DFT results

hybrid DFT (HSE06) gives the neutral Ru_Sc defect (next to 1 Ga, 7 Ru and 6 Sc) in Sc4Ru3Ga in R-3m (calculated in a cell of 32 atoms) a density of electronic states g(E) within roughly 0.4 eV on either side of the Fermi level of 0.406 states/eV per atom.